DFT results

| Compound | Space group | System | Functional | Remark | Result |
|---|---|---|---|---|---|
| monoclinic Al2In2PSb3(010) | Cm, no. 8 | 10.9 Å slab | LDA | - | electron affinity (EA) 4.3 eV |
| tetragonal AgAlSe4Zn2(100) | I-42m, no. 121 | 11.5 Å slab | r²SCAN | - | theoretical smallest valence-to-conduction band gap at the same k-point 1.642 eV |
| monoclinic C7Hf5Ta2 | C2/m, no. 12 | V_C^× (site 4 of 4), 42-atom supercell, referenced to the pure elements | r²SCAN+rVV10 | doubtful: it includes the strain energy of another functional's geometry | E_f 1.6 eV |
| orthorhombic MnNi5Pt2 | Pmmm, no. 47 | V_Ni^× (site 1 of 4), calculated in a cell of 32 atoms | BEEF-vdW | - | density of states within about 0.4 eV of the Fermi energy 1.317 states/eV per atom; spin polarisation in the vicinity of the Fermi level -29.97 %; cell spin magnetic moment 27.34 μB; highest spin moment of any atom 3.362 μB |